Formula & Symmetry & Method & Vibrational free energy (50 K) [meV/atom] & Vibrational free energy (100 K) [meV/atom] & Vibrational free energy (200 K) [meV/atom] & Vibrational free energy (298 K) [meV/atom] & Vibrational free energy (600 K) [meV/atom] & Vibrational free energy (1000 K) [meV/atom] \\
\hline
rhombohedral SrTiB2O6 & #148 & r2SCAN & 96 & 95 & 87 & 74 & 1 & -145 \\
monoclinic CdSrB2O5 & #15 & r2SCAN & 92 & 91 & 81 & 65 & -15 & -173 \\
La4Sb3 & I-43d & r2SCAN+rVV10 & 17 & 9 & -21 & -63 & -237 & -527 \\
cubic La2Pt2O7 (lanthanum platinum oxide) & #227 & r2SCAN & 63 & 61 & 51 & 33 & -58 & -234 \\
Cr2NiB2 & Immm & r2SCAN & 71 & 70 & 64 & 50 & -27 & -184 \\
orthorhombic BaCaGa4O8 (barium calcium gallium oxide) & #44 & r2SCAN & 64 & 62 & 51 & 33 & -61 & -240 \\
hexagonal Ag2Sr2SbP & #187 & r2SCAN+rVV10 & 21 & 14 & -13 & -52 & -215 & -490 \\
orthorhombic Li5ReN4 (lithium rhenium nitride) & #59 & r2SCAN & 80 & 80 & 74 & 62 & -8 & -154 \\
α-yttrium fluorosulfide & #129 & r2SCAN & 43 & 41 & 29 & 7 & -101 & -303 \\
BaCu2Ga & R-3m & r2SCAN & 21 & 15 & -12 & -50 & -212 & -486 \\
orthorhombic zirconia & #62 & r2SCAN & 71 & 70 & 64 & 50 & -26 & -183 \\
rhombohedral Mn3PdO8 (manganese palladium oxide) & #166 & r2SCAN+U+rVV10 & 81 & 80 & 75 & 64 & -3 & -146 \\
orthorhombic Ca2ScAlS5 (calcium scandium aluminum sulfide) & #36 & r2SCAN & 42 & 39 & 25 & 2 & -112 & -321 \\
Y4MgV3O12 & P-1 & r2SCAN+U & 66 & 65 & 58 & 43 & -39 & -203 \\
MgCN2 & P63/mmc & r2SCAN & 111 & 110 & 105 & 93 & 28 & -109 \\
rhombohedral Sn3TeSe8 & #166 & r2SCAN+rVV10 & 23 & 18 & -7 & -43 & -197 & -461 \\